- otherwise hydrogen-terminated Si(110) surface, band of the bend of H bonded to two Si (one mode per cell) at the reacting site after the step SiH2CH3* → SiH* + CH4(g) (at two bonded surface atoms (Si-SiH2CH3 and Si-H)), simulation cell of 1.3 nm²: rev-vdW-DF2 (remark: not checked against measurements; the product may have lower forms) IR intensity per cell from the dynamic dipole normal to the surface 1.8 km/mol